amorphous SiO2 with an amorphous Hf0.5Zr0.5O2 overlayer, Zr atom (bonded to 1 H at 1.94 Å and 6 O at 2.13 to 2.67 Å; bonded to the added H; 5.5 Å into the amorphous Hf0.5Zr0.5O2 from the interface) at interstitial H (charge -2; spin moment 1 μB; 4.5 Å into the amorphous Hf0.5Zr0.5O2 from the interface) in a stack by HSE06 ΔSCF (remark: atoms' shifts narrowly missed their lab check; one small model of the interface; the mean of any spin-split line; includes a wider rearrangement of the stack) -> core-level Zr 3d binding-energy shift (relative to the same atom without the defect) -1.94 eV